Calculated properties

LDA gives Mo2SSe2Te (No. 156) (P3m1 order with 27% unlike pairs) (remark: doubtful: it includes the strain energy of another functional's geometry) an energy relative to the P3m1 ordering with 31% unlike pairs of -2.775 meV atom⁻¹.